Simulation summary

[transition-state theory on r2SCAN+rVV10] bare amorphous HfO2 surface, reaction [C6H7N]* + HfCl4 → [C6H7N]·HfCl4* at a full inhibitor layer of aniline (bound by aniline → C6H6N* + H*; 1.7 per nm²), cell footprint 1.19 nm², gas pressure set to 10 Pa (remark: not checked against measurements; an unconfirmed saddle; one patch of a glass that a learned potential made; the product can fall back, so it assumes a further step that takes 1 s; with estimated vibrations): log10 of the net rate per site in s⁻¹ at 150 °C, ignoring competing reactions = -7.6, log10 of the net rate per site in s⁻¹ at 250 °C, ignoring competing reactions = -6.1, log10 of the net rate per site in s⁻¹ at 350 °C, ignoring competing reactions = -5.1